Simulation summary

| compound | symmetry | method | result |
|---|---|---|---|
| O₅Sn₂V | P2₁/c | r²SCAN+U+rVV10 | calculated smallest direct band-gap energy Eg,dir 0.81 eV |
| BiO₆Sc₃ | Pmc2₁ | r²SCAN+rVV10 | calculated smallest direct band-gap energy Eg,dir 3.61 eV |
| BeMg₂O₃ | Pmn2₁ | r²SCAN | calculated smallest direct band-gap energy Eg,dir 5.22 eV |
| GeH₂MgO₄ | P2₁ | HSE06+D3 | calculated smallest direct band-gap energy Eg,dir 5.38 eV; density 4.39 g/cm³; E_hull (compound itself excluded from the hull) 42 meV/atom |